First-principles data

Crystal	Case	Theory	Shortest interfacial O-Mo bond, adsorbate O to substrate Mo [angstrom]
OH on Mo(110) with one threefold-hollow O per two surface Mo atoms in a (2×1) arrangement	coverage 0.89 per nm², intact	vdW-DF2	2.16